* Sr2CaZn9 intermetallic (#12): r2SCAN meta-GGA E_f -0.2 eV atom⁻¹
* SrAgIn2Sn intermetallic (#107), (100)-oriented surface, 4.6 Å film: HSE06 hybrid DFT (remark: doubtful: it includes the strain energy of another functional's geometry) E_surf 0.6 J m-2
* ordered In0.4Ga0.2Al0.4Sb (#119): GGA-PBEsol (remark: doubtful: the gap is so narrow that the bands may be inverted) electron effective mass m* 0.02 m₀
* tungsten vanadium selenide (W3VSe8) (#187): DFT-LDA DOS near EF (about ±0.4 eV) 0.203 states/eV per atom, spin polarization near the Fermi level -8.41 %, maximum local spin moment 0.791 μB
* Ti2PtCuAl2 (P-6m2): PET-OMAD-S (machine-learned potential) lowest zone-center optical phonon frequency (negative if imaginary) 74.34 cm^-1
* cadmium zinc oxide (Cd2ZnO3) (#44), Ga-for-Cd substitution, 1 in 10: r2SCAN meta-GGA unit-cell parameter a 3.424 angstrom, b-axis lattice constant 10.36 angstrom, unit cell dimension c 4.842 angstrom, average nearest-neighbor distance at the 4-coordinate dopant site 1.875 angstrom, relative variation of the volume per atom -2.047 %
* ScMnRuSi2 (I-4m2), neutral Mn-on-Sc antisite, 25-atom cell, from the pure elements: MACE-MPA-0 (machine-learned potential) formation energy 2.9 eV
* titanium copper germanide (Ti3Cu4Ge2) (#157), neutral Cu-on-Ti antisite, 27-atom cell: AM05 DOS near EF (about ±0.4 eV) 0.576 states/eV per atom
* Mg2La3Ag (P4/mmm), (101) surface, 11.0 Å film: GGA-PBEsol E_surf 1.0 J m-2
* cadmium telluride (CdTe) (#61), (100)-oriented surface, 7.8 Å film: PET-OMat-S+D3(BJ) (machine-learned potential) E_surf 0.2 J m-2
* ZrMnPt2 intermetallic (#139), (100)-oriented surface, 12.0 Å film: GGA-PBEsol E_vac − EF 4.3 eV
* Mg4AgAu5InHg (#10): r2SCAN meta-GGA DOS near EF (about ±0.4 eV) 0.243 states/eV per atom, mixing enthalpy with respect to P2/m Mg4Ag6InHg and P2/m Mg4Au6InHg -17.27 meV atom⁻¹